Simulation summary

## ordered CoI0.5Br2.5 (space group P4_12_12, tetragonal)
hybrid DFT (HSE06) results
theoretical band gap: 2.39 eV

## CdSeO3 (space group Pnma)
r²SCAN+rVV10 results
theoretical least direct gap: 3.96 eV